First-principles data

1. WO3 glass, reaction W-O + H2S → W-SH + H-O of one molecule with one W-O bond, in the activated complex for reaction at W in 6-fold O coordination, cleaving a typical 1.93 Å bond to O that links 2 W at an angle of 109°: r2SCAN+rVV10 (remark: a learned potential made the glass; its cells are open ones, with large voids; the attacked bond doesn't fully break; a higher saddle may lie on the way) imaginary wavenumber with the rest of the glass held still 921 cm-1, distance from the attacked W to the leaving O 2.07 Å, distance from the attacked W to the molecule's S 2.69 Å, distance from the molecule's S to the transferred H 1.60 Å, distance from the leaving O to the transferred H 1.21 Å